Simulation summary

When AlBAs<sub>2</sub> (space group R3m) (biaxial ε<sub>∥</sub> = +1%, (0001) plane) is calculated with PBEsol, the out-of-plane strain normal to (0001) is -0.388 %.

We ran r2SCAN on ilmenite-type ZnSnO3 (space group R-3) (-1.5% biaxial strain in the (0001) plane) and found that its out-of-plane strain normal to (0001) is 1.369 %.

When Al<sub>5</sub>AsSb<sub>4</sub> (space group R3m) (biaxial ε<sub>∥</sub> = -2.4%, (0001) plane) is calculated with r2SCAN, the out-of-plane strain normal to (0001) is 1.271 %.

We ran r2SCAN on Cd2Sc3InO8 (space group R-3m) (-1.2% biaxial strain in the (0001) plane) and found that its out-of-plane strain normal to (0001) is 0.986 %.

We ran HSE06 on Al<sub>2</sub>Ga<sub>3</sub>BAs<sub>6</sub> (space group P3m1) (biaxial ε<sub>∥</sub> = -0.8%, (0001) plane) and found that its out-of-plane strain normal to (0001) is 0.351 %.

When 3R-tantalum disulphide (biaxial ε<sub>∥</sub> = -2%, (0001) plane) is calculated with r2SCAN+D3(BJ), the out-of-plane strain normal to (0001) is 0.441 %.

When In<sub>4</sub>As<sub>3</sub>Sb (space group R3m) (biaxial ε<sub>∥</sub> = -0.5%, (0001) plane) is calculated with r2SCAN, the out-of-plane strain normal to (0001) is 0.295 %.

We ran r2SCAN on NiAs-type PtSn (space group P63/mmc) (+1.5% biaxial strain in the (0001) plane) and found that its out-of-plane strain normal to (0001) is -0.803 %.

We ran r2SCAN on AlIn<sub>2</sub>P<sub>3</sub> (space group P-3m1) (biaxial ε<sub>∥</sub> = -3%, (0001) plane) and found that its out-of-plane strain normal to (0001) is 2.706 %.

When SiGe (space group P-6m2) (biaxial ε<sub>∥</sub> = +1%, (0001) plane) is calculated with r2SCAN, the out-of-plane strain normal to (0001) is -0.244 %.

When Be3Hg2ZnS6 (space group P3m1) (-1.2% biaxial strain in the (0001) plane) is calculated with r2SCAN, the out-of-plane strain normal to (0001) is 0.586 %.

When In5PSb4 (space group R3m) (-3% biaxial strain in the (0001) plane) is calculated with r2SCAN, the out-of-plane strain normal to (0001) is 1.822 %.

We ran r2SCAN on BiFeLa<sub>3</sub> (space group R3m) (biaxial ε<sub>∥</sub> = -2%, (0001) plane) and found that its out-of-plane strain normal to (0001) is 1.296 %.

When Sc2InN3 (space group P-3m1) (-1.2% biaxial strain in the (0001) plane) is calculated with r2SCAN, the out-of-plane strain normal to (0001) is 0.587 %.

We ran r2SCAN+D3(BJ) on In<sub>2</sub>Sb<sub>2</sub>S<sub>3</sub>Se<sub>3</sub> (space group R3m) (biaxial ε<sub>∥</sub> = -1%, (0001) plane) and found that its out-of-plane strain normal to (0001) is 0.993 %.

When hafnium lead carbide MAX phase (biaxial ε<sub>∥</sub> = +1.5%, (0001) plane) is calculated with r2SCAN, the out-of-plane strain normal to (0001) is -0.863 %.